Computed values

Cu4AgAu5 (space group P4/mmm, #123)
functional: r2SCAN meta-GGA
real dielectric function ε1(633 nm): -10
imaginary relative permittivity (2nk) at 633 nm: 6.3

Pd2Pt7GaSb2 (space group Cmmm, #65)
functional: r2SCAN meta-GGA
real dielectric function ε1(633 nm): -3.1
imaginary relative permittivity (2nk) at 633 nm: 33

Th6AsP2S3 (space group C2/m, #12)
functional: r2SCAN meta-GGA
real dielectric function ε1(633 nm): -5.8
imaginary relative permittivity (2nk) at 633 nm: 4.7

Sc5Pd4Ag (space group P4/mmm, #123)
functional: r2SCAN meta-GGA
real dielectric function ε1(633 nm): -4.6
imaginary relative permittivity (2nk) at 633 nm: 5.4

Re3Pd (space group P6_3/mmc, #194)
functional: r2SCAN meta-GGA
real dielectric function ε1(633 nm): 21
imaginary relative permittivity (2nk) at 633 nm: 35

Sr4Pt3Ge (space group Pmm2, #25)
functional: r2SCAN meta-GGA
real dielectric function ε1(633 nm): 2.2
imaginary relative permittivity (2nk) at 633 nm: 11

TiNiIr2 (space group P4/mmm, #123)
functional: r2SCAN meta-GGA
real dielectric function ε1(633 nm): 13
imaginary relative permittivity (2nk) at 633 nm: 42

La5ZnSe4 (space group I4/mmm)
functional: r2SCAN+rVV10
real dielectric function ε1(633 nm): -2.4
imaginary relative permittivity (2nk) at 633 nm: 5.8